First-principles data

crystal	case	theory	remark	result
AlN(0001) surface terminated by NH2 on three quarters of the top Al and by NH3 on the remaining quarter	reaction N-H* + Ru(tmm)(CO)3 → N-Ru(CO)3(tmm·H)* (with one of the surface's NH2 pulled off it and onto the Ru in the product's settled form, so that the unit has no bond to the surface; Ru(tmm)(CO)3 = tricarbonyl(trimethylenemethane)ruthenium), supercell area of 1.00 nm²	rev-vdW-DF2//r²SCAN+rVV10	not checked against measurements; a product has no bond to the surface, and might desorb; other bonds change too; the polar slab has an unscreened field	energy of the adsorbed products relative to the separated reactants, with surface annealing 1.43 eV
reaction RuH(PF3)3* → RuH(PF3)2* + PF3* on Ru/Si-terminated CsCl-type RuSi(110)	-	rev-vdW-DF2	this method puts whole depositions too far uphill	ΔE_rxn (species adsorbed separately) -0.08 eV
Pt(111) (clean surface)	reaction aniline → C6H6N* + H* (by C-H scission), supercell area of 1.07 nm²	RPBE//r²SCAN+rVV10	not checked against measurements; its electronic state is in doubt	energy of the adsorbed products relative to the separated reactants, with surface annealing 0.81 eV
amorphous Ga2O3	reaction Ga-O + H2O → Ga-OH + H-O of one molecule with one Ga-O bond, at one 1.84 Å bond picked as typical, with the attacked Ga bonded to 5 O, and the leaving O to 3 Ga at angles of 99° and 129° to the bond	PBE0-D3(BJ) on r²SCAN+rVV10 geometries	the same calculation in r2SCAN+rVV10 missed its lab check on reaction energies; a learned potential made the glass; other bonds change too; the search is unsure in glasses with a metal; the attacked bond doesn't fully break	product-state energy with the free molecule plus empty glass as the zero of energy (negative = more stable) -0.25 eV
adsorbate-free Si(001)-(2×1)	reaction PH3(g) → PH2* + H* (dissociative adsorption; PH2 goes to the Si atom and H to the Sb atom) at the two atoms of one dimer (bare Si and bare Sb), surface supercell of 2.36 nm²	RPBE//r²SCAN+rVV10	not checked against measurements	reaction energy relative to the separated reactants -0.08 eV
H scission step AlH2(N(CH3)2)* → AlH(N(CH3)2)* + H* on the Al termination of Al3Ti(110)	-	RPBE//rev-vdW-DF2	this method puts whole depositions too far uphill	ΔE_rxn (species adsorbed separately) 0.11 eV
amorphous HfO2 with 6.7 OH per nm²	reaction C4H12NSi* + H2 → C4H13NSi + H* at a full inhibitor layer of bis(dimethylamino)dimethylsilane (bound by SiMe2(NMe2)2 + H* → SiC4H12N* + C2H7N; 1.7 per nm²), 1.19 nm² cell	ωB97M-V//r²SCAN+rVV10	r2SCAN+rVV10 missed its lab check on layers' densities and losses; one patch of a glass that a learned potential made	ΔE_rxn (separated reactants → separated products) 2.01 eV
a-Si3N4 with 4.3 NH2/nm² and 4.3 NH/nm²	reaction [C5H7O2]* + MoCp2H2 → H* + [C5H7O2]MoH(C5H5)2 (MoCp2H2 = bis(cyclopentadienyl)dihydridomolybdenum) at a full inhibitor layer of acetylacetone (enol) (bound by Hacac + NH2* → C5H7O2* + NH3; 3.4 per nm²), less one molecule per cell,, supercell area of 1.16 nm²	optB88-vdW//r²SCAN+rVV10	not checked against measurements; its edge-sharing tetrahedra may be unusually reactive; one patch of a glass that a learned potential made; the separated products may be too high; the slab has a lower form	ΔE_rxn (separated reactants → separated products) 1.46 eV